Computed values

When the reaction GeCl2(g) + H* → GeHCl2* (insertion in a surface bond) at a surface Sn atom next to Ge on H-covered Ge(001)-2×1 (2.56 nm² cell) is calculated with r²SCAN+rVV10, the d(Ge–Sn) at the TS (bond formed) is 2.70 Å, the d(Ge–H) at the TS (bond formed) is 1.71 Å, the R(Sn-H) in the transition-state geometry, bond broken is 2.23 Å and the lower bound on the imaginary frequency of the transition state is 233 cm⁻¹.